Simulation summary

Fe5Ir4Al (space group Cmmm, No. 65)
functional: r2SCAN
ρ_calc: 13.50 g/cc
formation energy with respect to competing phases: 16 meV/atom
E_coh: 5.88 eV per atom
electronic DOS g(EF): 0.46 per eV per atom

ordered In0.5Al0.5Cl2 (space group P212121, No. 19), (110) face
functional: r2SCAN
remark: perhaps lowered by a distortion
surface energy per unit area: 0.07 J/m²

Sb2TeSe2 (space group R-3m, No. 166), (0001) face
functional: r2SCAN+rVV10
valence band maximum below the vacuum level: 5.42 eV

BaTa18Mo16As4 (space group P4/mmm, No. 123)
functional: r2SCAN+rVV10
shear modulus: 68 GPa
Young's modulus of elasticity: 181 GPa

CuBe5O6 (space group P42/mmc, No. 131), (101) face
functional: r2SCAN+U
remark: may be polar
surface energy per unit area: 1.65 J/m²

TaMnCo2 (space group Fm-3m, No. 225)
functional: r2SCAN
shear modulus: 102 GPa
Young's modulus of elasticity: 262 GPa

Na3NbO4 (space group P2/c, No. 13)
functional: HSEsol
calculated bandgap: 5.67 eV

Sc4C3 (space group R-3m, No. 166)
functional: r2SCAN+rVV10
calculated bandgap: 0.00 eV